[r2SCAN+rVV10] Cs3LiNp3S8 in R-3m, 237Np Mössbauer spectrum: Np isomer shift relative to NpAl2 = -3 mm/s
[r2SCAN] Na2YNpO6 in P21/c, Np-237 Mossbauer data: Np isomer shift relative to NpAl2 = -84 mm/s, e²qQ for Np = 17.59 mm/s, electric field gradient Vzz at Np = 8.99 ×10²¹ V/m², Np quadrupolar asymmetry parameter ηQ = 0.39
[r2SCAN+rVV10] NaInNpS4 in Imma, Np-237 Mossbauer data: Np isomer shift relative to NpAl2 = -3 mm/s
[r2SCAN] K2Cr2NpS6 in C2/m, Np-237 Mossbauer data: Np isomer shift relative to NpAl2 = -5 mm/s
[r2SCAN] NpAsS in P21/m, 237Np Mössbauer spectrum: Np isomer shift relative to NpAl2 = 23 mm/s
[r2SCAN] Cs2LiNp3O12 in R-3m, Np-237 Mossbauer data: Np isomer shift relative to NpAl2 = -80 mm/s, e²qQ for Np = 225.60 mm/s, electric field gradient Vzz at Np = 115 ×10²¹ V/m², Np quadrupolar asymmetry parameter ηQ = 0.16
[r2SCAN+rVV10] CsNiNpSe3 in P21/m, Np-237 Mossbauer data: Np isomer shift relative to NpAl2 = 11 mm/s
[r2SCAN] TlInNpCl6 in P42nm, Np-237 Mossbauer data: Np isomer shift relative to NpAl2 = -3 mm/s
[r2SCAN] TlNpSnCl6 in P-31c, Np-237 Mossbauer data: Np isomer shift relative to NpAl2 = 30 mm/s
[r2SCAN+rVV10] Cs3Np3ZrS8 in R-3m, 237Np Mössbauer spectrum: Np isomer shift relative to NpAl2 = 20 mm/s
[r2SCAN+rVV10] Na4NpSb3Te8 in R-3m, Np-237 Mossbauer data: Np isomer shift relative to NpAl2 = 22 mm/s
[r2SCAN] Y6NpO12 in R-3, Np-237 Mossbauer data: Np isomer shift relative to NpAl2 = -62 mm/s
[r2SCAN+rVV10] K3NpSe4 in P2/c, 237Np Mössbauer spectrum: Np isomer shift relative to NpAl2 = -13 mm/s
[r2SCAN] InNpO4 in Cmmm, 237Np Mössbauer spectrum: Np isomer shift relative to NpAl2 = -35 mm/s
[r2SCAN] LiAcNpO5 in C2/c, Np-237 Mossbauer data: Np isomer shift relative to NpAl2 = -63 mm/s
[r2SCAN+rVV10] Cs2NpPuSe4 in P2/m, Np-237 Mossbauer data: Np isomer shift relative to NpAl2 = 23 mm/s
[r2SCAN+rVV10] Rb2Ac2NpS6 in C2/m, Np-237 Mossbauer data: Np isomer shift relative to NpAl2 = -3 mm/s
[r2SCAN] Na2Cu2NpSe4 in C2/m, Np-237 Mossbauer data: Np isomer shift relative to NpAl2 = 4 mm/s
[r2SCAN] In2NpCl6 in P42/mnm, Np-237 Mossbauer data: Np isomer shift relative to NpAl2 = -3 mm/s
[r2SCAN+rVV10] K4Np3VS8 in R-3m, Np-237 Mossbauer data: Np isomer shift relative to NpAl2 = 12 mm/s
[r2SCAN] LiCuNp2O2Te2 in P-4m2, Np-237 Mossbauer data: Np isomer shift relative to NpAl2 = 25 mm/s
[r2SCAN+rVV10] HgNp2Cl6 in C2/m, Np-237 Mossbauer data: Np isomer shift relative to NpAl2 = 29 mm/s
[r2SCAN+rVV10] Ba2ErNpS6 in P21/c, Np-237 Mossbauer data: Np isomer shift relative to NpAl2 = -22 mm/s
[r2SCAN] K3Ag2NpCl9 in P-3m1, Np-237 Mossbauer data: Np isomer shift relative to NpAl2 = -1 mm/s